First-principles data

the reactant complex of the gas-phase protolysis WCl5 + CH3CH(CH3)OH → W(CH3CH(CH3)O)Cl4 + HCl, doublet by PBE0-D3(BJ)//ωB97X-D3(BJ) (remark: not checked against measurements; strong spin-orbit coupling is left out) => enthalpy at 298 K relative to the separated reactants -87.2 kJ/mol
reactant complex of the gas-phase ligand exchange Ir(Me-amd)(CO)2 + BH3 → IrH(CO)2 + BH2N(C(CH3)(NCH3))(CH3), singlet; Me-amd: N,N'-dimethylacetamidinate by PBE0-D3(BJ)//ωB97X-D3(BJ) (remark: not checked against measurements) => enthalpy at 298 K relative to the separated reactants -111.8 kJ/mol
the reactant complex of the gas-phase ligand exchange GaF3 + Zn(C2H5)2 → Ga(C2H5)F2 + Zn(C2H5)F, singlet by ωB97M-V//ωB97X-D3(BJ) (remark: not checked against measurements) => enthalpy at 298 K relative to the separated reactants -51.3 kJ/mol
product complex of the gas-phase silylation ScCp3 + SiH4 → Sc(SiH3)Cp2 + CpH, singlet spin state by PBE0-D3(BJ)//ωB97X-D3(BJ) (remark: not checked against measurements) => enthalpy at 298 K relative to the separated reactants 37.3 kJ/mol
the reactant complex of the gas-phase reaction MoOF4 + Si(OCH3)(OSiH3)3 → MoO(OSi(OSiH3)3)F3 + CH3F, singlet; second reactant: a molecular model of a methoxy group; surface modeled: silica by PW6B95-D3(BJ)//ωB97X-D3(BJ) (remark: not checked against measurements) => enthalpy at 298 K relative to the separated reactants -79.3 kJ/mol
pre-reaction complex of the gas-phase insertion SiH$_3$N(CH$_3$)$_2$ + SiCl$_2$ → CH$_3$N(CH$_3$)SiH$_2$SiHCl$_2$, singlet spin state by ωB97M-V//ωB97X-D3(BJ) (remark: not checked against measurements) => enthalpy at 298 K relative to the separated reactants -89.7 kJ/mol
the reactant complex of the gas-phase reaction CoCp(CO) + SiH3NHSiH3 → CoH(N(SiH3)2)Cp(CO), triplet; second reactant: a molecular model of an imide bridge; surface modeled: silicon nitride by r2SCAN-D4//ωB97X-D3(BJ) (remark: not checked against measurements) => enthalpy at 298 K relative to the separated reactants -46.7 kJ/mol
intermediate in the gas-phase ligand-exchange reaction RhCl(CO)$_2$ + AlI$_3$ → RhI(CO)$_2$ + AlClI$_2$, S = 0, new bonds formed and old bonds not yet broken by r2SCAN-D4//ωB97X-D3(BJ) (remark: not checked against measurements) => enthalpy at 298 K relative to the separated reactants -190.2 kJ/mol